First-principles data

According to r2SCAN ΔSCF on r2SCAN+rVV10 geometries, a surface O atom (bonded to Si, and to Hf of the adsorbate; 0.6 Å below the adsorbate-free surface's top heavy atom) beside the adsorbed product of the step O-H* + O-Hf(OMe)3* → (O)2Hf(OMe)2* + MeOH (earlier: Hf(OMe)4 monomer binds at O-H and loses OMe as MeOH) on non-crystalline SiO2 carrying 4.1 OH per nm² of surface (coverage 0.69 per nm²) (remark: its lab check passed, but had no case like this; one small patch, and a learned potential made the glass; the surface is metastable, as it has a lower form; the product may have lower forms) has an O 1s binding energy (referenced to the vacuum level of the adsorbate-free surface, calibrated to one measured line) of 536.75 eV, an O 1s BE shift from the substrate signal of -1.45 eV, an O 1s CLS in the initial-state approximation, relative to the substrate peak of -1.12 eV and a final-state (screening) contribution to the O 1s binding energy shift from the substrate line of -0.33 eV.
At the HSE06 ΔSCF on r2SCAN+rVV10 geometries level, a surface O atom (bonded to H and Al, and to W of the adsorbate; donating 2 H bonds to O; 0.3 Å above the adsorbate-free surface's top heavy atom) beside intact adsorbed WOF4 on surface-hydroxylated (0001) α-Al2O3 (areal density of bridging OH = 15.3 nm⁻²) (coverage 0.73 per nm²) (remark: its lab check passed, but had no case like this) shows an O 1s binding energy (referenced to the vacuum level of the adsorbate-free surface, calibrated to one measured line) of 536.04 eV and an O 1s BE shift from the substrate signal of 1.88 eV.
According to PBEsol ΔSCF on r2SCAN+rVV10 geometries, a surface O atom (bonded to H and Hf, and to Al of the adsorbate; 0.1 Å above the adsorbate-free surface's top heavy atom) beside intact adsorbed AlCl3 on (-111)-oriented monoclinic HfO2 after surface hydroxylation (2.3 × 10¹⁴ terminal and 2.3 × 10¹⁴ bridging OH groups/cm²) (coverage 0.76 per nm²) (remark: its lab check passed, but had no case like this) has an O 1s binding energy (referenced to the vacuum level of the adsorbate-free surface, calibrated to one measured line) of 537.22 eV and an O 1s BE shift from the substrate signal of 1.87 eV.